Simulation summary

Crystal & Symmetry & Case & Functional & Remark & Result \\
\hline
chalcopyrite ZnSiSb$_{2}$ & - & O dopant on a Sb site, defect formation energy minimized over growth conditions & r2SCAN+rVV10 with HSE06 band edges & further charges may be stable & defect formation energy of the +1 charge state for E$_{F}$ at the valence band edge 2.63 eV; defect formation energy of the 0 charge state for E$_{F}$ at the valence band edge 3.26 eV; defect formation energy of the -1 charge state for E$_{F}$ at the valence band edge 3.39 eV; defect formation energy of the -2 charge state for E$_{F}$ at the valence band edge 4.35 eV; defect formation energy of the -3 charge state for E$_{F}$ at the valence band edge 5.13 eV \\
monoclinic ZrO$_{2}$ & P2$_{1}$/c & Sr dopant on a Zr site paired with a Sr dopant on a Zr site & HSE06 hybrid DFT & - & E$_{b}$ (energy released on pairing) for Fermi energy at mid-gap -0.54 eV; E$_{b}$ (energy released on pairing) for Fermi energy at the conduction band edge -0.54 eV \\
niobium palladium selenide (Nb$_{2}$Pd$_{3}$Se$_{8}$) & Pbam & Br dopant on a Se site, Wyck. 4h, x/a = 0.07, y/b = 0.38, z/c = 0.5 & r2SCAN with HSE06 band edges & further charges may be stable & (0/+) thermodynamic transition level above the valence band edge 0.80 eV; (0/+) thermodynamic transition level below the conduction band edge 0.21 eV \\
beta-Ga$_{2}$O$_{3}$ & C2/m & Be dopant on a Ga site paired with a Be dopant on a Ga site & HSE06 hybrid DFT & - & spin magnetic moment in the 0 charge state 0 μ_B; spin magnetic moment in the -1 charge state 1 μ_B; spin magnetic moment in the -2 charge state 0 μ_B \\
MoSi2O6 & C2/c & (110) surface, ending in O over MoO, from the bulk band edges & HSE06 hybrid DFT & - & E$_{vac}$ − E$_{CBM}$ 3.89 eV \\
strontium nickel germanide (SrNi$_{3}$Ge$_{2}$) & P6$_{3}$/mmc & (10$\bar{1}$0) facet, top layer half a plane of SrNi, then NiGe & r2SCAN meta-GGA & - & E$_{vac}$ − E$_{F}$ 3.22 eV \\
ilmenite-type CdGeO$_{3}$ & - & (01$\bar{1}$2) facet, top layer O, then CdO & r2SCAN meta-GGA & - & surface energy γ 1.08 J/m^2 \\
diamond cubic Si & Fd-3m & Sn on Si's site next to interstitial H & HSE06 hybrid DFT & - & spin magnetic moment in the +1 charge state 0 μ_B; spin magnetic moment in the -1 charge state 0 μ_B \\
Fe$_{7}$Pt intermetallic & Im$\bar{3}$m & (100) facet, top layer Fe$_{3}$Pt, then 4 Fe & r2SCAN meta-GGA & - & E$_{vac}$ − E$_{F}$ 4.19 eV \\
ZnCN2 & I-42d & Cr on Zn's site & r2SCAN with HSE06 band edges & - & zero-phonon line (ZPL) for electron capture at q = +1 2.83 eV; Franck–Condon shift for electron capture at charge +1 0.70 eV; average phonon energy ⟨ħω⟩ for electron trapping at a defect of charge +1 105 meV; lower bound on the Huang–Rhys factor S for electron capture in charge state +1 6.7; classical barrier for electron capture by multiphonon emission at a center of charge +1 1.63 eV; luminescence band maximum for radiative capture of an electron by the defect with charge +1 2.13 eV \\
ZnP2S6 & C2/c & S vacancy, site 8f at 0.13 0.29 0.1, in the growth that favours it most & r2SCAN with HSE06 band edges & further charges may be stable & defect formation energy of the +2 charge state for E$_{F}$ at the valence band edge -0.46 eV; defect formation energy of the +1 charge state for E$_{F}$ at the valence band edge 0.81 eV; defect formation energy of the 0 charge state for E$_{F}$ at the valence band edge 1.27 eV \\
SrGaAl & P-6m2 & (10-11) surface, ending in Ga over Sr and, on the other side, ending in Al over Sr & r2SCAN meta-GGA & - & average surface energy 0.84 J/m^2; isotropic part of the mean tensile surface stress 0.1 N/m \\
2H-WSe$_{2}$ & P6$_{3}$/mmc & As dopant on a W site & r2SCAN+rVV10 with HSE06 band edges & further charges may be stable & (-/0) thermodynamic transition level above the valence band edge 0.53 eV; (-/0) thermodynamic transition level below the conduction band edge 0.98 eV \\
gadolinium tin oxide (Gd$_{8}$Sn$_{3}$O$_{8}$) & C2/m & (100) facet, top layer half a plane of Sn, then O & r2SCAN meta-GGA & - & sphere-integrated magnetisation of the outermost gadolinium atoms 6.83 μ_B \\
zinc indium oxide (Zn$_{2}$In$_{2}$O$_{5}$) & R3m & (11$\bar{2}$0) facet, top layer Zn$_{2}$In$_{2}$O$_{5}$, then Zn$_{2}$In$_{2}$O$_{5}$ & r2SCAN meta-GGA & - & calculated E$_{gap}$ at the surface 1.12 eV \\
NdPt$_{5}$ intermetallic & P6/mmm & (10$\bar{1}$1) facet, top layer half a plane of Pt, then Pt and NdPt$_{2}$ & r2SCAN meta-GGA & - & surface relaxation Δz of the outer Pt atoms (relative to the slab center, outward positive) -0.12 angstrom \\
manganese cobalt silicide (Mn$_{3}$Co$_{4}$Si) & I4/mmm & (001) facet, top layer 2 Co, then 2 Mn & r2SCAN meta-GGA & - & E$_{vac}$ − E$_{F}$ 4.17 eV \\
CoSn(BO$_{3}$)$_{2}$ & R$\bar{3}$ & (01$\bar{1}$2) facet, top layer half a plane of B$_{2}$O$_{2}$, then 2 O, from the bulk band edges & HSE06 hybrid DFT & - & E$_{vac}$ − E$_{CBM}$ 3.84 eV \\
La$_{3}$Cu$_{4}$P$_{4}$O$_{2}$ & I4/mmm & (107) facet, top layer Cu, then O & r2SCAN meta-GGA & - & surface energy γ 0.80 J/m^2 \\
SrCoRuO6 & P312 & (10-11) surface, ending in half a plane of O over Co, from the bulk band edges & HSE06 hybrid DFT & - & E$_{vac}$ − E$_{CBM}$ 5.16 eV \\
zinc beryllium oxide (Zn$_{2}$BeO$_{3}$) & Imm2 & (010) facet, top layer Zn, then O, from the bulk band edges & r2SCAN meta-GGA & - & E$_{vac}$ − E$_{CBM}$ 3.74 eV \\
apatite-type Sr$_{5}$V$_{3}$O$_{12}$F & - & H in an interstitial position, defect formation energy minimized over growth conditions & r2SCAN with HSE06 band edges & - & defect formation energy with E$_{F}$ halfway between the VBM and CBM 0.67 eV \\
copper gold indium sulfide (CuAuIn$_{2}$S$_{4}$) & Fmm2 & S vacancy, 8c site (0, 0.25, 0.1), most favorable growth conditions for this defect & r2SCAN with HSE06 band edges & further charges may be stable & defect formation energy with E$_{F}$ halfway between the VBM and CBM 1.71 eV \\
BiSnBS$_{4}$ & P2$_{1}$ & Bi-on-Sn antisite defect & r2SCAN+rVV10 with HSE06 band edges & further charges may be stable & 0–0 transition energy for hole capture starting from charge state -1 1.44 eV; d$_{FC}$ (hole capture, initial charge state -1) 0.87 eV; average phonon energy for hole capture in charge state -1 14 meV; S (Huang–Rhys, lower bound) for h⁺ capture at q = -1 62.1; classical hole capture barrier from the configuration coordinate diagram (initial charge -1) 0.10 eV; PL band maximum ħω_max for radiative capture of a VBM hole in charge state -1 0.58 eV \\